Crystal  System  Theory  Remark  Defect charge state q at the Fermi level of the electrode [e]  Bader electron transfer from the defect to the electrode
an O vacancy in a stack of monoclinic HfO2(010) between TiN(001) electrodes with 7.5 more O per nm²  10.0 Å from the electrode's outer plane at interface 1, in the monoclinic HfO2, at a site bonded to 3 Hf, 9.4×10¹³ per cm²  LAK  one site in one model; another charge is nearly as low  1  0.37